compound; space group; case; method; work function φ [eV]
Zr3Ta2Ga3C; P63/mcm; (21-30) surface; DFT-r2SCAN; 4.57
Mn2Fe3GeSi2; Cmcm; (110) surface; DFT-r2SCAN; 4.95